Calculated properties

## aqueous species ZrF5(H2O)⁻, singlet state, octahedral geometry
ωB97M-V/SMD//B3LYP-D4 with no outer waters results
lowest Wiberg bond order from Zr to F: 0.61
highest Wiberg bond order from Zr to F: 0.69
Wiberg bond order from Zr to water: 0.29

## aqueous species ZrF3(OH)2(H2O)⁻, singlet state, octahedral geometry
ωB97M-V/SMD//B3LYP-D4 with no outer waters results
lowest Wiberg bond order from Zr to F: 0.57
highest Wiberg bond order from Zr to F: 0.60
lowest Wiberg bond order from Zr to hydroxide: 0.74
highest Wiberg bond order from Zr to hydroxide: 0.82
Wiberg bond order from Zr to water: 0.25